The reaction C3H9Si* + H2O → C3H10OSi + H* at a full inhibitor layer of hexamethyldisilazane (bound by SiMe3(NHSiMe3) + H* → SiC3H9* + SiC3H11N; 2.5 per nm²) on amorphous HfO2 with 6.7 OH per nm² (1.19 nm² cell) was studied in r2SCAN+rVV10 (remark: this method missed its lab check on layers' densities and losses; one patch of a glass that a learned potential made), where its activation barrier (from the adsorbed state) equals 2.12 eV, its transition-state energy (relative to the separated reactants) equals 1.11 eV, its reaction energy (from the separated reactants to the adsorbed products) equals -0.37 eV, its reaction energy (from the separated reactants to the separated products) equals 0.43 eV and its desorption energy of the gaseous product equals 0.80 eV.
Within DLPNO-CCSD(T)/CBS//B3LYP-D4 plus ωB97M-V/SMD solvation, the aqueous cleavage of the Si-H bond of Si(OSiH3)(SiH3)(OH)-H (a cluster model of silicon with oxygen) by HF (3 additional explicit water molecules, 1 M etchant, associative mechanism) (remark: this method missed its lab check; the change with temperature is unreliable) is found to have a log10 of the Eyring rate per bond in s⁻¹ (80 °C, 1 mol/L of etchant) of -0.3.
the gas-phase reaction SbMe2Et → SbMe2 + Et was studied in PBE0-D3(BJ), where its Sb-C distance to the leaving ligand in the reactant equals 2.167 Å, its total Wiberg-Mayer bond order to the leaving ligand equals 0.93, its relaxed force constant of the bond that breaks equals 200 N/m, its Bader charge on the leaving ligand in the reactant equals -0.34 e and its electronic dissociation energy to unrelaxed fragments equals 271 kJ/mol.
Within r2SCAN meta-GGA, an In atom (bonded to 6 O; 3.99 Å from the defect) at an O vacancy (charge 0; the missing O was bonded to 2 In and 2 Zn; nearest metals In at 1.4 Å, Zn at 1.8 Å, In at 2.4 Å, Zn at 2.8 Å and In at 3.8 Å) in amorphous InGaZnO4 (remark: not checked against measurements; a learned potential made the glass; with the core hole its sign may differ) is found to have an initial-state In 1s binding-energy shift (relative to its element's mean in the defect-free film) of -0.24 eV and an initial-state In 1s binding-energy shift (relative to the same atom without the defect) of -0.27 eV.
Tetrakis(tert-butoxo)hafnium adsorbed on a full inhibitor layer of aniline (bound by aniline → C6H6N* + ½ H2; 5.4 per nm²) on bare Cu(111) (1.48 nm² cell) was studied in optB88-vdW//r2SCAN+rVV10 (remark: not checked against measurements), where its molecular adsorption energy (negative if bound) equals -1.02 eV.
Within r2SCAN+rVV10, SiH2 on Si(100)(2×1) with a single OH and a single H on each dimer, the OH groups aligned on one side of the row (non-dissociative adsorption, θ = 0.85 nm⁻²) (remark: at best metastable, as a reacted form is lower in r2SCAN+rVV10) is found to have a shortest bond from adsorbate Si to surface O of 1.89 Å and a largest change in Si-H bond length on adsorption of -0.016 Å.
TiN (#225) (under uniaxial compression along [110], all other stress components relaxed) was studied in r2SCAN meta-GGA, where its transverse strain (perpendicular to the load and to [001], at 12% compressive strain) equals 5.1 %, its transverse strain (perpendicular to the load and to [001], at 14% compressive strain) equals 6.3 %, its transverse strain (perpendicular to the load and to [001], at 16% compressive strain) equals 7.8 % and its transverse strain (perpendicular to the load and to [001], at 18% compressive strain) equals 9.8 %.
Within r2SCAN molecular dynamics, one impact of a neutral 6.8 eV Xe atom on clean Pt(111) (projectile launched 45° from the normal, aimed to miss one top-layer platinum atom by 0.94 Å and another by 1.90 Å, 0 K substrate) (remark: not checked against measurements; one trajectory, not a mean) is found to have a number of the slab's bonds left broken of 0.00.
Substitutional Pb on the C site (Pb_C) in 4H-SiC (polytype 4H, site C_h, charge state 0) was studied in DFT (PBEsol) (remark: from a small supercell, whose images affect the defect strongly), where its distance from Pb to Si (the 3 nearest Si) equals 2.30 Å, its stretching force constant between Pb and Si (the 3 nearest Si) equals 16.9 eV/Å², its distance from Pb to Si (the 4th nearest Si) equals 2.32 Å and its stretching force constant between Pb and Si (the 4th nearest Si) equals 15.5 eV/Å².
H2 adsorbed on amorphous SiO2 with 4.1 OH per nm², carrying the product of O-H* + RuCp2 → O-Ru(C5H5)* + CpH (1.45 nm² surface unit cell) was studied in transition-state theory on HSE06-D3(BJ)//r2SCAN+rVV10 (remark: not checked against measurements; one patch of a glass that a learned potential made; the precursor's own reaction is doubtful; the slab has a lower form), where its Arrhenius activation energy of molecular desorption (250 °C) equals 0.28 eV, its log10 of the rate constant of molecular desorption in s⁻¹ (150 °C) equals 11.9, its log10 of the rate constant of molecular desorption in s⁻¹ (250 °C) equals 12.5 and its log10 of the rate constant of molecular desorption in s⁻¹ (350 °C) equals 13.0.
perovskite SrTiO3 with 1 Ti replaced by Si in a supercell of 4 formula units (zero-stress P4/m structure, apc ≤ bpc ≤ cpc, single domain, fixed strain, T = 0 K) was studied in r2SCAN+rVV10 with PBEsol's Born charges and ε∞ (remark: this method missed its lab check; omits the quantum motion that keeps real SrTiO3 non-polar), where its mean static permittivity equals 106, its static permittivity along a equals 115, its static permittivity along b equals 115 and its static permittivity along c equals 87.5.
the decomposition of an adsorbed C6 chain to adsorbed CCCC and adsorbed C2 on the (110) surface of molybdenum (chain-C6: a chain of bare carbon atoms) was studied in rev-vdW-DF2 (remark: this method missed its lab check), where its activation barrier from the adsorbed reactant equals 0.64 eV.
m-ZrO2 (P21/c) (under no external stress) was studied in r2SCAN+rVV10 (remark: not checked against measurements), where its Hill bulk modulus equals 170 GPa and its Hill shear modulus equals 93 GPa.
An O atom (bonded to 2 In and 2 Zn at 1.95 to 2.22 Å) in indium zinc oxide (amorphous, 1 In per 3 Zn) (defect-free, melt-quenched sample 4) was studied in LAK on r2SCAN geometries (remark: such values missed their lab check; a learned potential made the glass; the sign means little, as η is near 1), where its quadrupole coupling C_Q of ¹⁷O equals -1.72 MHz.
The reaction MoCl5 → MoCl4* + Cl* at a full inhibitor layer of (dimethylamino)dimethyl(octyl)silane (bound by SiMe2(nOct)(NMe2) + H* → SiC10H23* + C2H7N; 2.7 per nm²), less one molecule per cell, on amorphous Al2O3 with 7.2 OH per 100 Å² of surface (1.11 nm² surface unit cell, gas-phase pressure of 10 Pa) was studied in transition-state theory on HSE06-D3(BJ)//r2SCAN+rVV10 (remark: not checked against measurements; energies may be too low, as the slab itself rearranged; from a constrained structure, not a true saddle; one patch of a glass that a learned potential made; the slab has a lower form; the top may be a constrained point on the way into the layer; with estimated vibrations), where its log10 of the rate constant of the reaction from the adsorbed state in s⁻¹ (400 °C) equals 9.1.
Within r2SCAN-D4/SMD//B3LYP-D4, Si–N bond cleavage by aqueous HF2⁻ in the silicon nitride cluster model Si(NHSiH3)2F-NHSiH3 (3 additional explicit water molecules, 1 M etchant, associative mechanism) (remark: this method missed its lab check; the change with temperature is unreliable; ωB97M-V's Si-N barriers are far below those from measured etch rates) is found to have a log10 of the Eyring rate per bond in s⁻¹ (80 °C, 1 mol/L of etchant) of 6.7.
Within r2SCAN meta-GGA, Ti3AlC2 (P63/mmc) (remark: not checked against measurements) is found to have a ballistic conductance per area (across the (0001) plane) of 0.169 ×10¹⁵ S/m², a ballistic conductance per area (across the (10-10) plane) of 0.451 ×10¹⁵ S/m², a ballistic conductance per area (across the (11-20) plane) of 0.437 ×10¹⁵ S/m², a ballistic conductance per area (across the (10-11) plane) of 0.448 ×10¹⁵ S/m² and a ballistic conductance per area (mean over all planes) of 0.373 ×10¹⁵ S/m².
dissociative electron attachment to gas-phase IrHCl3 yielding IrHCl2⁻ + Cl was studied in ωB97M-V//ωB97X-D3(BJ) (remark: not checked against measurements), where its thermochemical threshold energy at 0 K equals -0.67 eV.
A surface Ni atom (bonded to 6 Al and 4 Ni, and to Ta of the adsorbate; 0.1 Å below the adsorbate-free surface's top heavy atom) beside intact adsorbed TaF5 on clean NiAl(110) (at a coverage of 1.08/nm²) was studied in r2SCAN ΔSCF on r2SCAN+rVV10 geometries (remark: its lab check passed, but had no case like this), where its core-level Ni 2p3/2 binding energy (from the Fermi level, calibrated to one measured line) equals 853.39 eV, its core-level Ni 2p3/2 binding-energy shift (relative to the substrate's own line) equals 0.51 eV, its initial-state part of the Ni 2p3/2 shift (relative to the substrate's own line) equals 0.48 eV and its final-state (screening) part of the Ni 2p3/2 shift (relative to the substrate's own line) equals 0.03 eV.
an O vacancy in amorphous In-Ga-Zn oxide (In:Ga:Zn = 2:3:1) (mean over sites) was studied in HSE06 hybrid DFT (remark: a learned potential made the glass; not checked against measurements), where its lowest single-hop barrier (charge +2, the vacancy moves) equals 0.65 eV.
gaseous AlH2(NiPr2)⁺ (doublet, cation of: (diisopropylamido)dihydridoaluminium) was studied in ωB97X-D3(BJ), where its zero-point energy equals 5.679 eV.
Within HSE06 ΔSCF on r2SCAN geometries, Bi on Ti's site in anatase TiO2 (I41/amd) (charge +1, atom: Ti with 6 O at 1.92 to 2.00 Å, 4.9 Å from the defect) (remark: such values missed their lab check, which had only other elements) is found to have a core-level Ti 2p binding-energy shift (relative to the perfect crystal) of 0.09 eV.
A Zn atom (neighbours O at 1.93, 1.97 and 2.00 Å; H at 1.67 Å; nearest metal Zn at 2.80 Å; 1.67 Å from the defect) at interstitial H (charge -1; as H on metal; nearest metals Zn at 1.7 Å, In at 1.9 Å, Zn at 2.8 Å, Zn at 2.9 Å and Zn at 3.2 Å) in a-InGaZnO (In:Ga:Zn = 1:3:6) was studied in HSE06 on r2SCAN geometries (remark: such values missed their lab check; a learned potential made the glass; usually not the lowest form at this charge; the sign means little, as η is near 1), where its quadrupole coupling C_Q of ⁶⁷Zn equals 13.1 MHz and its field-gradient asymmetry η equals 0.97.
the aqueous reaction H2O + H14OSi9 (SMILES O[Si]12[SiH2][SiH]3[SiH2][SiH]([SiH2][SiH]1[SiH2]3)[SiH2]2) → H16O2Si9 (SMILES O[Si]1(O)[SiH2][SiH]2[SiH2][SiH]([SiH3])[SiH2][SiH]1[SiH2]2) (undissociated molecules at 1 mol/L in pure water, no explicit solvent) was studied in DLPNO-CCSD(T)/CBS//B3LYP-D4 plus ωB97M-V/SMD solvation (remark: checked against only a few measurements), where its Gibbs energy of reaction at 25 °C equals -65.6 kJ/mol.